Calculations on CoPtO2 (R-3m) (r2SCAN structure) with HSE06 + Boltzmann transport with a constant mean free path (remark: the same calculation in r2SCAN missed its lab check; the mean Hall coefficient's sign depends on the scattering that is assumed; may not be converged; so anisotropic that a polycrystal's value can lie far from the mean; numerically unsure, as it hardly conducts in one direction) yield an ordinary weak-field Hall coefficient at 295 K (negative if electron-like) (field along a) of -2.20 ×10⁻¹⁰ m³/C, an ordinary weak-field Hall coefficient at 295 K (negative if electron-like) (field along c) of -2.29 ×10⁻¹⁰ m³/C and an ordinary weak-field Hall coefficient at 295 K (negative if electron-like) (averaged over directions) of -2.23 ×10⁻¹⁰ m³/C. Calculations on B2 YRh (r2SCAN lattice parameters and atomic positions) with r2SCAN + spin-orbit coupling + Boltzmann transport with a constant relaxation time (remark: the same calculation in r2SCAN missed its lab check on Hall coefficients for a constant mean free path; the mean Hall coefficient's sign depends on the scattering that is assumed) yield an ordinary weak-field Hall coefficient at 295 K (negative if electron-like) of -0.084 ×10⁻¹⁰ m³/C. Calculations on LaPtAl (Pnma) (r2SCAN structure, axes b < a < c) with r2SCAN + Boltzmann transport with a constant mean free path (remark: this method missed its lab check; the mean Hall coefficient's sign depends on the scattering that is assumed; the bands' parts of the mean Hall coefficient nearly cancel, so unequal scattering could change even its sign) yield an ordinary weak-field Hall coefficient at 295 K (negative if electron-like) (field along a) of -0.910 ×10⁻¹⁰ m³/C, an ordinary weak-field Hall coefficient at 295 K (negative if electron-like) (field along b) of -13.6 ×10⁻¹⁰ m³/C, an ordinary weak-field Hall coefficient at 295 K (negative if electron-like) (field along c) of -1.96 ×10⁻¹⁰ m³/C and an ordinary weak-field Hall coefficient at 295 K (negative if electron-like) (averaged over directions) of -5.50 ×10⁻¹⁰ m³/C. Calculations on Cu<sub>3</sub>AsS<sub>4</sub> (P-43m, #215) (r2SCAN lattice parameters and atomic positions) with r2SCAN + Boltzmann transport with a constant mean free path (remark: this method missed its lab check; the mean Hall coefficient's sign depends on the scattering that is assumed) yield an ordinary weak-field Hall coefficient at 295 K (negative if electron-like) of 9.97 ×10⁻¹⁰ m³/C. With r2SCAN + Boltzmann transport with a constant relaxation time, we obtain for Cr3Si-type Mo<sub>3</sub>Os (r2SCAN lattice parameters and atomic positions) (remark: this method missed its lab check on Hall coefficients for a constant mean free path; the mean Hall coefficient's sign depends on the scattering that is assumed) an ordinary weak-field Hall coefficient at 295 K (negative if electron-like) of -0.458 ×10⁻¹⁰ m³/C. Calculations on LaRhIn<sub>5</sub> (P4/mmm, #123) (r2SCAN lattice parameters and atomic positions) with LAK + Boltzmann transport with a constant relaxation time (remark: the same calculation in r2SCAN missed its lab check on Hall coefficients for a constant mean free path) yield an ordinary weak-field Hall coefficient at 295 K (negative if electron-like) (field along a) of 2.62 ×10⁻¹⁰ m³/C, an ordinary weak-field Hall coefficient at 295 K (negative if electron-like) (field along c) of -3.15 ×10⁻¹⁰ m³/C and an ordinary weak-field Hall coefficient at 295 K (negative if electron-like) (averaged over directions) of 0.695 ×10⁻¹⁰ m³/C. Calculations on HfRuGe (P-62m, #189) (r2SCAN lattice parameters and atomic positions) with PBEsol + Boltzmann transport with a constant relaxation time (remark: the same calculation in r2SCAN missed its lab check on Hall coefficients for a constant mean free path; a component's sign depends on the scattering that is assumed; so anisotropic that a polycrystal's value can lie far from the mean) yield an ordinary weak-field Hall coefficient at 295 K (negative if electron-like) (field along a) of 0.377 ×10⁻¹⁰ m³/C, an ordinary weak-field Hall coefficient at 295 K (negative if electron-like) (field along c) of -15.0 ×10⁻¹⁰ m³/C and an ordinary weak-field Hall coefficient at 295 K (negative if electron-like) (averaged over directions) of -4.75 ×10⁻¹⁰ m³/C. With r2SCAN + Boltzmann transport with a constant mean free path, we obtain for LuAgPb (P-62m, #189) (r2SCAN lattice parameters and atomic positions) (remark: this method missed its lab check; the bands' parts of the mean Hall coefficient nearly cancel, so unequal scattering could change even its sign; so anisotropic that a polycrystal's value can lie far from the mean) an ordinary weak-field Hall coefficient at 295 K (negative if electron-like) (field along a) of -33.3 ×10⁻¹⁰ m³/C, an ordinary weak-field Hall coefficient at 295 K (negative if electron-like) (field along c) of 83.5 ×10⁻¹⁰ m³/C and an ordinary weak-field Hall coefficient at 295 K (negative if electron-like) (averaged over directions) of 5.61 ×10⁻¹⁰ m³/C.